DFT results

Task: estimate the HSE result for Cl₆CsSnY (P312).
Answer: electron effective mass 1.95 electron masses

Task: estimate the r²SCAN result for CsBeBr3 (Cmc21).
Answer: electron effective mass 0.36 electron masses

Task: estimate the DFT-LDA result for Ge₂O₈TaY (I4̄m2).
Answer: electron effective mass 1.51 electron masses

Task: estimate the DFT-LDA result for AlGeP (P3m1).
Answer: electron effective mass 0.34 electron masses

Task: estimate the WC result for HfS₄Sn (C2/c).
Answer: electron effective mass 0.59 electron masses

Q: What does TASK give for SrY2F8 (C2/m)?
A: The electron effective mass is 2.62 electron masses.

Q: What does r²SCAN give for Bi₂InO₆Y (Pc)?
A: The electron effective mass is 1.25 electron masses.

Q: What does r²SCAN give for CdHg₂S₃ (Cmc2₁)?
A: The electron effective mass is 0.06 electron masses.

Q: What does GGA-PBEsol give for Ge₄Ni₄TiZr₃ (P4̄3m)?
A: The electron effective mass is 0.71 electron masses.

Task: estimate the r²SCAN result for CaHg₃Mg₂O₆ (C2/m) (remark: doubtful).
Answer: electron effective mass 0.51 electron masses

Task: estimate the DFT-LDA result for PbSSeSn (P2₁/m) (remark: doubtful).
Answer: electron effective mass 0.12 electron masses

Q: What does GGA-PBEsol give for HgMg₆Se₆Te₂Zn (Cm)?
A: The electron effective mass is 0.15 electron masses.